Calculated properties

Hf2S3Se (P21/m), sheet, 1 layer
functional: HSE06+D3
ionization energy: 6.63 eV